Within DFT (LDA), a perovskite cell of 8 CaTiO3 units with 6 of its calcium atoms replaced by lead (one SQS supercell at zero stress, Pmm2 symmetry, a_pc ≤ b_pc ≤ c_pc) (remark: the same calculation in PBEsol on the r2SCAN+rVV10 structure missed its lab check; functionals give different forms of the perovskite cell; one mode may be slightly unstable) is found to have an electronic contribution to the permittivity along a of 7.05, a clamped-ion permittivity along the b axis of 7.11 and a c-axis electronic dielectric constant of 6.50.
RP-structured Ca4Hf3O10 ((001)-oriented film under +2% biaxial strain, space group P21/c, axes of the ideal Ruddlesden-Popper cell with a ≤ b) was studied in DFT-PBEsol (remark: the same calculation in PBEsol on the r2SCAN+rVV10 structure missed its lab check; the Ruddlesden-Popper cell can't hold tilts that may lower it), where its electronic contribution to the permittivity along a equals 4.27, its clamped-ion permittivity along the b axis equals 4.27 and its c-axis electronic dielectric constant equals 4.18.
a perovskite (SrZrO3)_8 cell with Sc occupying 1 and Ta occupying 1 of the Zr positions (minimum-energy configuration among those sampled, fully optimized, P-1 symmetry, a ≤ b ≤ c in pseudocubic notation) was studied in DFT-PBEsol (remark: the same calculation in PBEsol on the r2SCAN+rVV10 structure missed its lab check), where its electronic contribution to the permittivity along a equals 4.66, its clamped-ion permittivity along the b axis equals 4.70 and its c-axis electronic dielectric constant equals 4.71.